Calculated properties

crystal & space group & functional & formation energy from the elements [eV atom⁻¹] \\
\hline
InGeTe & R-3m & PBEsol+D3(BJ) & -0.13 \\